Q: What does HISS give for an O vacancy with added F near the interface of amorphous SiO2 on amorphous InGaZnO4 (model 2) (1.7 Å into the amorphous SiO2 from interface 1) (remark: one site in one model; includes a wider rearrangement of the stack; a nearby site is lower; a lower state of another sort isn't counted; not checked against measurements)?
A: The ΔE_pass relative to F2 molecules, EF at mid-gap of a-InGaZnO4 (negative = exothermic) is -4.68 eV and the reaction energy for passivating the defect with HF and liberating 1/2 H2, Fermi level at the middle of the amorphous InGaZnO4 band gap (exothermic negative) is -1.64 eV.

Task: estimate the r²SCAN result for O-deficient site (V_O) with added F close to the a-Al2O3/a-InGaZnO4 interface (2.4 Å deep in a-InGaZnO4, measured from interface 1) (remark: one site in one model; a nearby site is lower; a lower state of another sort isn't counted; a lower structure may be missing; not checked against measurements).
Answer: ΔE_pass relative to F2 molecules, EF at mid-gap of a-InGaZnO4 (negative = exothermic) -4.06 eV and reaction energy for passivating the defect with HF and liberating 1/2 H2, Fermi level at the middle of the amorphous InGaZnO4 band gap (exothermic negative) -1.24 eV

Q: What does r²SCAN give for a Si dangling bond (backed by three O) with added F near the interface of SiO2 on Si(001) (model 4) (3.3 Å deep in a-SiO2, measured from interface 1) (remark: one site in one model; its depth differs with its charge; the site was built around H, so may be tight; a lower structure may be missing; not checked against measurements)?
A: The energy change on passivation, with atoms exchanged with F2 molecules and the Fermi level at the centre of the silicon band gap (negative if energy is released) is -6.10 eV and the defect passivation energy with HF as the reactant and 1/2 H2 as the byproduct (Fermi energy at the center of the silicon bandgap, negative if exothermic) is -3.28 eV.